r²SCAN+rVV10 shifted to the HSE06 gap gives NH4C2HO4 (space group P21/c) a threshold energy for direct absorption of 1 per micrometer of 5.71 eV, a computed excess of the optical onset over the energy gap of 0.90 eV, a threshold energy for direct absorption of 10 per micrometer of 6.25 eV, an optical absorption coefficient for vertical transitions at a wavelength of 589 nm of 0.00 per μm and a theoretical maximum power conversion efficiency of a 0.5 μm thick solar cell from direct absorption of 0.0 %.
r²SCAN shifted to the HSE06 gap predicts that NaC3O3N3H3Cl (space group P6_3/mmc) has a threshold energy for direct absorption of 1 per micrometer of 5.77 eV, a computed excess of the optical onset over the energy gap of 0.05 eV, a threshold energy for direct absorption of 10 per micrometer of 6.35 eV, an optical absorption coefficient for vertical transitions at a wavelength of 589 nm of 0.00 per μm and a theoretical maximum power conversion efficiency of a 0.5 μm thick solar cell from direct absorption of 0.0 %.
r²SCAN shifted to the HSE06 gap+SOC gives Rb6U2Mo4O21 (space group P-1) a threshold energy for direct absorption of 1 per micrometer of 3.75 eV, a computed excess of the optical onset over the energy gap of 0.03 eV, a threshold energy for direct absorption of 10 per micrometer of 4.82 eV, an optical absorption coefficient for vertical transitions at a wavelength of 589 nm of 0.00 per μm and a theoretical maximum power conversion efficiency of a 0.5 μm thick solar cell from direct absorption of 0.4 %.
r²SCAN shifted to the HSE06 gap predicts that RbLiB2Cl8 (space group R-3) has a threshold energy for direct absorption of 1 per micrometer of 7.68 eV, a computed excess of the optical onset over the energy gap of 0.03 eV, a threshold energy for direct absorption of 10 per micrometer of 7.96 eV, an optical absorption coefficient for vertical transitions at a wavelength of 589 nm of 0.00 per μm and a theoretical maximum power conversion efficiency of a 0.5 μm thick solar cell from direct absorption of 0.0 %.
r²SCAN+rVV10 shifted to the HSE06 gap gives NaPuBr4 (space group C2/m) a threshold energy for direct absorption of 1 per micrometer of 3.89 eV, a computed excess of the optical onset over the energy gap of 0.47 eV, a threshold energy for direct absorption of 10 per micrometer of 5.80 eV, an optical absorption coefficient for vertical transitions at a wavelength of 589 nm of 0.00 per μm and a theoretical maximum power conversion efficiency of a 0.5 μm thick solar cell from direct absorption of 0.3 %.
r²SCAN shifted to the HSE06 gap gives BiAlO3 (space group Pmc2_1) a threshold energy for direct absorption of 1 per micrometer of 4.07 eV, a computed excess of the optical onset over the energy gap of 0.47 eV, a threshold energy for direct absorption of 10 per micrometer of 4.77 eV, an optical absorption coefficient for vertical transitions at a wavelength of 589 nm of 0.00 per μm and a theoretical maximum power conversion efficiency of a 0.5 μm thick solar cell from direct absorption of 0.0 %.
r²SCAN+rVV10 shifted to the HSE06 gap predicts that C10H23NOZn (space group P-1) has a threshold energy for direct absorption of 1 per micrometer of 5.44 eV, a computed excess of the optical onset over the energy gap of 0.13 eV, a threshold energy for direct absorption of 10 per micrometer of 6.71 eV, an optical absorption coefficient for vertical transitions at a wavelength of 589 nm of 0.00 per μm and a theoretical maximum power conversion efficiency of a 0.5 μm thick solar cell from direct absorption of 0.0 %.
r²SCAN+U shifted to the HSE06 gap predicts that ZnCr2SnO6 (space group R3) has a threshold energy for direct absorption of 1 per micrometer of 4.33 eV, a computed excess of the optical onset over the energy gap of 0.36 eV, a threshold energy for direct absorption of 10 per micrometer of 4.64 eV, an optical absorption coefficient for vertical transitions at a wavelength of 589 nm of 0.00 per μm and a theoretical maximum power conversion efficiency of a 0.5 μm thick solar cell from direct absorption of 0.0 %.